Calculated properties

Within LDA, B2 MnHg is found to have a net spin moment of 0.0 μB/atom.
Within PBE, Ti2CoCu in P4/mmm (+1% biaxial strain in the (100) plane) is found to have a net spin moment of 0.1 μB/atom.
VWS2Se2 in P-6m2 was studied in PBE+D3(BJ), where its net spin moment equals 0.1 μB/atom.
VWN2Se2 in P4/mmm (+3% biaxial strain in the (001) plane) was studied in r2SCAN+rVV10, where its net spin moment equals 0.3 μB/atom.